r2SCAN meta-GGA gives Au on a lattice site (Au_Si) in c-silicon (defect charge of -1) (remark: such values missed their lab check; the ground state's spin is unsure; one k-point can split like atoms by about 0.3 eV; the frozen core may make Si's shifts 10 to 20% too large) a ΔEB(Si 2p) w.r.t. perfect bulk (initial-state approx., 1 atom, 3.9 Å from defect center) of -0.45 eV and a mean initial-state Si 2p binding energy shift of 3 atoms at 4.0 Å from the defect centre, relative to the pristine crystal of -0.43 eV.